r²SCAN+rVV10 gives Fm-3m PtSn2(110) on I-42d AgAlTe2(101) a shortest distance across of 2.69 Å and an interface dipole of -0.14 eV.